First-principles data

r²SCAN ΔSCF on r²SCAN+rVV10 geometries predicts that a surface Cu atom (bonded to 8 Cu, and to C and Ru of the adsorbate; 0.1 Å above the adsorbate-free surface's top heavy atom) beside intact adsorbed Ru(EtCp)2 on bare Cu(100) (coverage 0.99 per nm²) (remark: its lab check passed, but had no case like this; partly dissociated, with a bond stretched by over 18%) has a binding energy of the Cu 2p3/2 photoemission line (zero at the Fermi level, calibrated using one measured line) of 932.81 eV, a binding energy offset of the copper 2p3/2 photoemission peak from the substrate's own peak of 0.01 eV, an initial-state term of ΔE_B(Cu 2p3/2) relative to the substrate line of 0.14 eV and a final-state relaxation term in BE(Cu 2p3/2) − BE(substrate Cu 2p3/2) of -0.13 eV.